Calculated properties

| Crystal | Symmetry | Method | Result |
|---|---|---|---|
| lacunar spinel Nb<sub>4</sub>GaS<sub>8</sub> | - | revPBE | spin moment of Nb 0.00 μB |
| hexagonal intermetallic NbMn<sub>2</sub> | P6<sub>3</sub>/mmc | rev-vdW-DF2 | spin moment of Nb 0.01 μB; spin moment of Mn 0.65 μB |